DFT results

Within r2SCAN+rVV10, a gain peak (mostly the O-H stretch of OH bonded to Si) in the infrared difference spectrum (after less before, reacting groups only, field normal to the surface, 20 cm-1 line width) of the step Mo(CO)6 → Mo(CO)5* + CO on hydroxylated (101) face of α-cristobalite SiO2 with 4.9 OH nm⁻² present as single silanols (cell covering 1.6 square nanometres) (remark: such values missed their lab check in r2SCAN+rVV10; the product may have lower forms) is found to have a ν̃_harm of 3847 1/cm.

A gain peak (mostly the symmetric Ge-H stretch of GeH3 bonded to Ge) in the infrared difference spectrum (after less before, reacting groups only, field normal to the surface, 20 cm-1 line width) of the step GeH4(g) → GeH3* + H* (at the two atoms of one dimer (bare Si and bare Ge)) on otherwise H-covered Si(001)-2×1 (2.4 nm² cell) was studied in r2SCAN+rVV10 (remark: the product may have lower forms), where its ν̃_harm equals 2118 1/cm.